Computed values

Crystal	Space group	Theory	Result
Ga2ZnRh3	P4/mmm	DFT-HSE06	volume 13.4 Å³ per atom
ordered In0.6Al0.4P	I-4m2	rVV10	electron effective mass 0.09 electron masses